| formula | space group | functional | remark | formation enthalpy [eV/atom] |
|---|---|---|---|---|
| Cd3ZnO4 | Cmmm | MACE-MPA-0 (machine-learned potential) | - | -1.19 |
| Sn4Se2STe | Cmmm | rSCAN | doubtful: it includes the strain energy of another functional's geometry | -0.36 |
| Ti2AlSb3 | P-4m2 | optB88-vdW | - | -0.36 |
| TiTa2W3N6 | P3m1 | LDA | doubtful: it includes the strain energy of another functional's geometry | -1.13 |
| Ga4P3As | R-3m | MACE-MPA-0 (machine-learned potential) | - | -0.08 |
| InAl4N5 | R-3m | PET-OMat-S+D3(BJ) (machine-learned potential) | - | -1.03 |
| Cu2YBiO6 | R3 | r²SCAN | doubtful | -1.57 |
| RhNi7 | Fm-3m | GGA-PBEsol | - | 0.03 |
| SrMg2S3 | P-3m1 | PET-MAD-S 1.6 (machine-learned potential) | - | -1.91 |
| BaO3 | Aea2 | r²SCAN | - | -1.47 |
| Mo3Ge4Si2 | C222 | PET-MAD-S 1.6 (machine-learned potential) | - | -0.18 |
| ZnPb3Te4 | R3m | LDA | doubtful: it includes the strain energy of another functional's geometry | -0.13 |